Simulation summary

[HSE06 with spin-orbit coupling where it matters, at 300 K] SrZnAsF (P4/nmm): m*_DOS,h (HSE06) = 1.10 m_e
[RPA on RPBE's orbitals, for r2SCAN's lowest face] Pd2AgAl (P4/mmm): surface energy γ (RPA) = 1.47 J/m^2